Q: What does DFT (PBEsol) give for Cd$_4$HgZnSe$_6$ (space group P3m1)?
A: The volume is 27.2 Å³ per atom.